Calculated properties

1. KNaB2O4 [R32]: r2SCAN meta-GGA (remark: without LO-TO splitting) highest optical phonon frequency at Γ 1573 cm⁻¹